Simulation summary

Within r2SCAN+rVV10, BaSr2Br6 in P-31m is found to have a formation energy of -2.39 eV/atom.